{"formula": "gas-phase abstraction Cu(P(CH3)3)(acac) + H → Cu(CH3C(O)CHC(CH2)O)(P(CH3)3) + H2", "case": "acac: acetylacetonate", "xc": "ωB97X-D3(BJ)", "q_Cu (Hirshfeld, product 1) [e]": 0.28, "length of the new H-H bond in the second product [Å]": 0.76, "bond order (Mayer) of the H-H bond created in the second product": 1.00}